Calculated properties

compound & symmetry & system & functional & remark & result \\
\hline
TS for inward diffusion of F at Si-terminated TaSi$_2$(10$\bar{1}$2) & - & the most weakly bound atom of an adsorbed layer of 4.9 F atoms/nm² (5 per cell), with the others left on the surface, between its most stable site up to 2.15 Å deep and that 2.15 to 4.3 Å deep & rev-vdW-DF2 & the saddle leads to a state with a displaced host atom & height of F above the clean surface's top atoms -2.48 Å; distance from F to the nearest Ta 2.24 Å; distance from F to the nearest Si 2.59 Å; distance from F to the nearest other F of the layer 5.31 Å; Bader charge of F -0.79 e \\
zincblende SiGe & - & Tc dopant on a Si site (Tc$_{\mathrm{Si}}$), an ordered alloy, charge 0, spin 1/2, about D2d symmetry, nucleus: Tc with 4 Ge at 2.42 to 2.43 Å, part of the defect and with the most spin & HSE06 & not checked against measurements & quadrupole coupling eQVzz/h of ⁹⁹Tc -37.3 MHz; field-gradient asymmetry η 0.00 \\
the reaction AlH(CH3)2* → Al(CH3)2* + H* on Al/Sc-terminated Al3Sc(111) precovered with 10.3 Sc per nm² & - & 1.16 nm² cell & r2SCAN+rVV10//rev-vdW-DF2 & this method puts whole depositions too far uphill; the program warned about an electronic state; it may split as it lands; may include the slab's own magnetism & reaction energy (each species adsorbed separately) -0.53 eV \\
amorphous Ga-Zn oxide (Ga:Zn = 1:5) & - & Zn atom (bonded to 4 O; 3.76 Å from the defect) at an O vacancy with one H 2.6 Å away (charge -1; as H on metal; the missing O was bonded to 1 Ga and 2 Zn; the metals nearest to the vacant site are Zn at 1.4 Å, Zn at 1.5 Å, Zn at 1.8 Å, Ga at 2.5 Å and Zn at 2.9 Å) & r²SCAN & such values missed their lab check; a learned potential made the glass; it may ionize in a larger cell; metals trap two of the electrons, and in HSE06 such forms are almost never as stable as charge +1 & quadrupole coupling C_Q of ⁶⁷Zn 13.1 MHz; field-gradient asymmetry η 0.35 \\
bixbyite In$_2$O$_3$ exposing an adsorbate-free (111) plane & - & surface O atom (bonded to 3 In, and to Xe of the adsorbate; 0.1 Å above the adsorbate-free surface's top heavy atom) beside reacted XeF2 (split into FXe (on O) and F (on In)), coverage 0.56 per nm² & r2SCAN+rVV10 & other products may be lower & shortest bond length O-In 2.27 Å; longest bond length O-In 2.33 Å; bond length O-Xe (to the adsorbate) 2.10 Å \\
Ga$_2$O$_3$ in the amorphous state & - & Ga atom (with a share of the trapped electrons; neighbours O at 1.92, 1.95 and 1.97 Å; H at 1.95 Å; nearest metal Ga at 2.48 Å; 1.46 Å from the defect) at an O vacancy holding one H (charge -1; as H on metal; the missing O was bonded to 3 Ga; nearest metals Ga at 1.5 Å, Ga at 1.8 Å, Ga at 2.2 Å, Ga at 3.3 Å and Ga at 3.4 Å) & r²SCAN & not checked against measurements; a learned potential made the glass; metals trap two of the electrons; without the cell's charged background, about 0.2 eV higher per unit of positive charge; with the core hole its sign may differ & initial-state Ga 1s binding-energy shift (relative to its element's mean in the defect-free film) 0.03 eV; initial-state Ga 1s binding-energy shift (relative to the same atom without the defect) -0.23 eV \\
amorphous InGaZnO_x (In/Ga/Zn molar ratio 1/1/2) & - & O atom (neighbours Ga at 1.81 Å (which has 4 O), Ga at 2.01 Å (4 O), In at 2.11 Å (4 O); 2.4 Å from the defect) at interstitial H (charge -1; as H on metal; nearest metals Ga at 1.6 Å, In at 2.2 Å, Zn at 2.6 Å, Zn at 2.7 Å and Ga at 3.6 Å) & LAK on r2SCAN geometries & such values missed their lab check; a learned potential made the glass; usually not the lowest form at this charge; includes a lasting rearrangement of the glass & quadrupole coupling C_Q of ¹⁷O 4.37 MHz; field-gradient asymmetry η 0.53 \\
polar orthorhombic (Pca21) HfO2 with N on 1.56% of the anion sites and H on 1.56% of the anion sites & - & stress-free, Hf32O62NH cell & PBEsol & - & mean static permittivity (at fixed strain) 22.2; static permittivity along the long axis a (at fixed strain) 20.1; static permittivity along b (at fixed strain) 24.0; static permittivity along the polar axis c (at fixed strain) 22.6 \\
the reaction SiH2Cl2* → SiHCl2* + H* on Si-terminated NbSi2(10-12) precovered with 13.7 Si per nm² & - & 1.53 nm² cell & harmonic transition-state theory on r2SCAN+rVV10//rev-vdW-DF2 & the same calculation in rev-vdW-DF2 missed its lab check on clean surfaces' barriers; the surface itself rearranges; the layer has a lower arrangement that the search missed & log10 of the backward rate constant in s⁻¹ (300 °C, per site at unit coverages) -2.2 \\
interstitial H in amorphous In-Ga-Sn-Zn oxide (In:Ga:Sn:Zn = 2:1:1:2) & - & mean over samples & HISS & a learned potential made the glass; the activation energy is too high, to judge by measurements on In-Ga-Zn oxides & long-range migration barrier from the deepest site (charge +1) 1.51 eV \\
alpha-Al$_2$O$_3$ & #167 & complex formed by a C dopant on an Al site and a missing O atom (C$_{\mathrm{Al}}$–V$_{\mathrm{O}}$), net spin 0 μB at charge +1 and 1 μB at charge 0, in a metastable form at charge 0 & HSE06 & one charge is never the lowest (negative U); from an extrapolated curve; such barriers missed their lab check, and real ones can be far lower & classical capture barrier from the configuration-coordinate curves (electron capture at charge +1) 0.60 eV \\
clean Si-Co-Si trilayer-terminated CoSi$_2$(111) & - & C atom (bonded to 3 H and In; one of 3 alike) of intact adsorbed InMe3, coverage 0.91 per nm² & PBEsol ΔSCF on r2SCAN+rVV10 geometries & its lab check passed, but had no case like this; at best metastable, as a reacted form is lower & core-level C 1s binding energy (from the Fermi level, calibrated to one measured line) 282.08 eV \\